Calculated properties

When the etch step (*Ge)SiH2(OH) + H2O(g) → *GeH + SiH2(OH)2(g) (H2O breaking the last Si-Ge back bond) on hydrogen-terminated germanium (111) with one Ge-H bond per top-layer atom (1.25 nm² surface cell) is calculated with HSE06-D3(BJ)//r2SCAN+rVV10 with a CCSD(T) cluster correction (remark: r2SCAN+rVV10 missed its lab check on barriers), the forward barrier from the adsorbed state is 1.32 eV, the transition-state energy relative to the separated reactants is 0.98 eV and the E<sub>a</sub>,rev (from adsorbed products) is 1.87 eV.

We ran r2SCAN ΔSCF on HSE06+D3(BJ) geometries on an O atom (bonded to 1 H at 0.99 Å and 3 Hf at 2.23 to 2.52 Å; bonded to the added H; 6.7 Å into the amorphous HfO2 from the interface) at interstitial H (charge +1; 6.7 Å into the amorphous HfO2 from the interface) in a stack of HfO<sub>2</sub> (amorphous) on WSe<sub>2</sub> (monolayer) (remark: atoms' shifts narrowly missed their lab check; one small model of the interface; includes a wider rearrangement of the stack) and found that its O 1s chemical shift relative to the same atom in the absence of the defect is 1.54 eV.

When Cr<sub>i</sub> migration in rhombohedral perovskite lanthanum aluminium oxide (path: the lowest for long-range travel, charge +2) is calculated with hybrid DFT (HSE06) (remark: rough, as the host's stress is far from linear; a rival form or path lies close; the supercell may bias an open shell's anisotropy; not checked against measurements), the ∂E<sub>m</sub>/∂ε<sub>biax</sub> in the (001) plane, tensile strain positive is -265 meV/%, the smallest signed change in migration barrier per unit tensile strain over all orientations, uniaxial stress along [100] is -381 meV/% and the largest (most positive) strain coefficient of the migration energy among orientations, under uniaxial tension along [100] is 103 meV/%.

We ran ωB97M-V//ωB97X-D3(BJ) on the gas-phase dissociation Fe(chd)(CO)3⁻ (rearranged) → Fe(chd)(CO)2⁻ + CO (chd: 1,3-cyclohexadiene) (remark: not checked against measurements; the double hybrid and the other functionals disagree) and found that its ΔE of dissociation at 0 K is 0.85 eV.

When a pair made of a substitutional In impurity at the Y site and the Y vacancy in cubic yttrium sesquioxide (in the most stable geometry along its diffusion pathway) is calculated with DFT (PBEsol) (remark: a rival form or path lies close; not checked against measurements), the lowest of the three principal elastic dipole components, charge -3, Fermi level pinned to the VBM (positive = lattice dilation) is 5.0 eV, the elastic dipole tensor, middle principal component, q = -3, E<sub>F</sub> at VBM, positive if the defect expands the lattice is 6.7 eV and the largest principal value of the elastic dipole tensor in charge state -3 with the Fermi level at the VBM (positive for lattice expansion) is 15.5 eV.

We ran PBEsol on rescaled r2SCAN geometries on an added hydrogen atom in amorphous Ta<sub>50</sub>Si<sub>20</sub>N<sub>30</sub> (in one cell, at the highest saddle of the easiest endless path, with nearby atoms Si 1.74, Ta 1.89, Si 2.03 Å away, without zero-point energy) (remark: not checked against measurements; for H in metallic glasses such barriers are mostly above the measured ones; a learned potential made the glass) and found that its per-atom permeation barrier relative to gaseous H<sub>2</sub> is 0.66 eV and its energy barrier to diffusion E<sub>diff</sub> is 1.06 eV.

When an isolated Ti adatom at the A step of stepped Cu(111) (square microfacet) is calculated with transition-state theory on PBEsol with r2SCAN+rVV10's prefactor (remark: the same calculation in r2SCAN+rVV10 missed its lab check on barriers; the adatom is metastable, as it's lower once it enters or rearranges the surface; the prefactor is assumed, and may be tenfold off), the step-down rate per path via exchange with a step-edge atom at 25 °C is 2e+07 s⁻¹, the step-down rate per path via exchange with a step-edge atom at 100 °C is 1.8e+08 s⁻¹, the step-down rate per path via exchange with a step-edge atom at 250 °C is 2.4e+09 s⁻¹ and the step-down rate per path via exchange with a step-edge atom at 400 °C is 9.8e+09 s⁻¹.

When (111)-oriented polar orthorhombic HfO<sub>2</sub> (space group Pca2_1) between short-circuited (0001)-oriented ruthenium electrodes (6 cation planes thick, hcp Ru strained to fit the film, abrupt single-domain model, polarization counted from cubic fluorite, with 1/2 F added for each outermost cation at its top interface) is calculated with RPBE on r2SCAN+rVV10 geometries (remark: not checked against measurements; such voltages were far off in lab checks, mostly with the wrong sign), the built-in potential difference at zero D field (electron SBH, top minus bottom) is 0.17 V.

We ran hybrid DFT (HSE06) on H_i in a-In-Mg-O (In:Mg = 5:1) (remark: a learned potential made the glass; not checked against measurements; the RPA puts such levels lower in energy; some of its traps are shallow in r2SCAN, and may ionise in a larger cell) and found that its standard deviation of the (+1/-1) charge transition level over sites is 0.21 eV and its σ of ε(+1/-1) over sites, after any downhill hop at each charge is 0.22 eV.

When the Pt(111)/w-AlN(0001)/Pt(111) capacitor in short circuit (8 cation planes thick, fcc Pt strained to fit the film, abrupt single-domain model, with 2/3 N added for each outermost cation at its top interface, at the top electrode) is calculated with TASK on r2SCAN+rVV10 geometries (remark: the same calculation in r2SCAN+rVV10 missed its lab check; an electrode reconstructed; includes any change in the interface's bonding), the change in electron barrier height on polarisation reversal (pointing away from the electrode minus towards it) is 0.52 eV.

We ran DFT (r2SCAN) on cobalt metal (space group #194) (uniaxial strain ⊥ (10-10), zero transverse strain) (remark: past the first instability in PBEsol) and found that its true tensile stress σ at ε = 27% is 31.1 GPa, its true tensile stress σ at ε = 30% is 31.7 GPa, its true tensile stress σ at ε = 33% is 31.9 GPa, its true tensile stress σ at ε = 36% is 32.2 GPa, its true tensile stress σ at ε = 39% is 32.1 GPa and its true tensile stress σ at ε = 42% is 31.8 GPa.

We ran binary-encounter-Bethe (BEB) theory on G0W0 levels//ωB97X-D3(BJ) on gaseous [CuI]2 (name: copper monoiodide dimer) (remark: not checked against measurements) and found that its Maxwellian EII rate coefficient at kT_e = 2 eV is 6.8e-16 m³/s, its Maxwellian EII rate coefficient at kT_e = 3 eV is 4.7e-15 m³/s, its Maxwellian EII rate coefficient at kT_e = 5 eV is 2.6e-14 m³/s and its Maxwellian EII rate coefficient at kT_e = 10 eV is 1.2e-13 m³/s.